initially bare W(110), then modified (added Cl: 4.7 per nm²), recoil ejection of WCl from the surface, kick along the outward normal to the group WCl as a whole with ligands that it shared with its neighbours, which has 10 W-W, 1 W-Cl and 2 Cl-W bonds to the surface and whose W lies 1.83 Å below the highest atom, 0.85 nm² cell at 0 K, one trajectory after a recoil of 13.84 eV | r2SCAN molecular dynamics | upward displacement of the WCl after 15.72 fs: 0.540 Å | upward displacement of the WCl after 32.84 fs: 1.06 Å | upward displacement of the WCl after 52 fs: 1.58 Å | upward displacement of the WCl after 69.56 fs: 2.00 Å | upward displacement of the WCl after 95.32 fs: 2.54 Å | upward displacement of the WCl after 124.28 fs: 3.05 Å